compound	symmetry	method	calculated smallest direct gap [eV]
In3NP2	I-4m2	HSE06	0.337